DFT results

We ran DFT-r2SCAN on AuLaS$_2$ (Pc, #7) and found that its reciprocal of the direction-averaged inverse hole effective mass is 0.918 m0.

When chalcopyrite AlAgS$_2$ is calculated with PBEsol+D3(BJ) (remark: doubtful), the reciprocal of the direction-averaged inverse hole effective mass is 1.187 m0.

When Ca$_4$BaTe$_3$Se$_2$ (Cm, #8) is calculated with DFT-PBEsol, the reciprocal of the direction-averaged inverse hole effective mass is 0.364 m0.

We ran HSE06+D3(BJ) on C$_{21}$H$_{12}$OTe$_2$ (P2/c, #13) and found that its reciprocal of the direction-averaged inverse hole effective mass is 1.373 m0.

When Sr3Mg2Li2As4 (P-3m1) is calculated with DFT-r2SCAN, the reciprocal of the direction-averaged inverse hole effective mass is 0.349 m0.

We ran SCAN on Al$_2$In$_3$PSb$_4$ (C2, #5) ((001) biaxial strain, ε = +1.5%) and found that its reciprocal of the direction-averaged inverse hole effective mass is 0.081 m0.

When C$_4$H$_5$BrClN$_3$ (P$\bar{1}$, #2) (at 1 GPa) is calculated with rVV10 (remark: doubtful), the reciprocal of the direction-averaged inverse hole effective mass is 1.469 m0.

When Sr$_6$TeS$_4$Se (C2/m, #12) is calculated with DFT-PBEsol, the reciprocal of the direction-averaged inverse hole effective mass is 0.482 m0.

When Sn$_3$Pb$_2$O$_8$ (C2/m, #12) is calculated with r2SCAN-L (remark: doubtful), the reciprocal of the direction-averaged inverse hole effective mass is 1.202 m0.

When rhodochrosite (MnCO3) (-1% uniaxial strain along [0001]) is calculated with DFT (LDA) (remark: doubtful), the reciprocal of the direction-averaged inverse hole effective mass is 2.847 m0.

When CO2 (Pa-3) (+3% uniaxial strain along [110]) is calculated with r2SCAN+D3(BJ) (remark: doubtful), the reciprocal of the direction-averaged inverse hole effective mass is 4.102 m0.

We ran DFT-r2SCAN on guanajuatite (Bi$_2$Se$_3$) ((001) biaxial strain, ε = -0.75%) and found that its reciprocal of the direction-averaged inverse hole effective mass is 0.584 m0, its strain energy per atom is 0.574 meV/atom and its avg. in-plane stress (+ = tension) is -0.384 GPa. Experimentally, unstrained Bi2Se3 (R-3m) has a hole mass of 0.125 m_e.

When Hf$_3$Si$_3$N$_8$ (R3, #146) ((0001) biaxial strain, ε = +3%) is calculated with MS2 (remark: doubtful), the reciprocal of the direction-averaged inverse hole effective mass is 1.766 m0.

When Al3GaO4 (C2) is calculated with DFT (LDA), the reciprocal of the direction-averaged inverse hole effective mass is 1.158 m0.

When Zn$_3$CdSe$_3$Te (Ima2, #46) is calculated with DFT-PBEsol, the reciprocal of the direction-averaged inverse hole effective mass is 0.192 m0 and the energy difference ΔE with respect to the R3m ordered configuration is 2.866 meV/atom.

When FeNbSb (P6$_3$mc, #186) is calculated with DFT-r2SCAN (remark: doubtful: the gap is so narrow that the bands may be inverted), the reciprocal of the direction-averaged inverse hole effective mass is 0.358 m0.

We ran DFT-PBEsol on Ag$_3$SO$_4$F (P$\bar{4}$3m, #215) ((001) biaxial strain, ε = -3.6%) and found that its reciprocal of the direction-averaged inverse hole effective mass is 1.388 m0, its strain energy per atom is 4.409 meV/atom and its avg. in-plane stress (+ = tension) is -1.643 GPa.

We ran DFT-r2SCAN on NbAlPb$_2$O$_6$ (Fm$\bar{3}$m, #225) (+2.4% [110] uniaxial strain, lateral dimensions fixed) and found that its reciprocal of the direction-averaged inverse hole effective mass is 0.452 m0, its strain energy per atom is 6.421 meV/atom and its uniaxial tensile stress (negative in compression) is 7.372 GPa.

We ran r2SCAN+D3(BJ) on Cs$_2$GeCl$_3$Br (I4mm, #107) (fixed Cs$_2$SnCl$_3$Br cell) and found that its reciprocal of the direction-averaged inverse hole effective mass is 0.367 m0.

When CdPb$_3$S$_4$ (Pmm2, #25) is calculated with DFT-r2SCAN, the reciprocal of the direction-averaged inverse hole effective mass is 0.147 m0.

When Be$_4$CsAs$_3$ (P4/mmm, #123) (+3% uniaxial strain parallel to [001]) is calculated with DFT-PBEsol, the reciprocal of the direction-averaged inverse hole effective mass is 0.248 m0, the strain energy per atom is 3.376 meV/atom and the uniaxial tensile stress (negative in compression) is 1.978 GPa.

When Ca2Y2O4IBr (P4mm) is calculated with BEEF-vdW (remark: doubtful), the reciprocal of the direction-averaged inverse hole effective mass is 1.614 m0.

We ran DFT (LDA) on GeClBr (C2/m, #12) (at 6 GPa) and found that its reciprocal of the direction-averaged inverse hole effective mass is 0.756 m0.

We ran DFT-r2SCAN on YVO4 (I41/amd) (+1% biaxial strain in the (100) plane) and found that its reciprocal of the direction-averaged inverse hole effective mass is 4.174 m0, its strain energy per atom is 2.454 meV/atom and its avg. in-plane stress (+ = tension) is 3.170 GPa.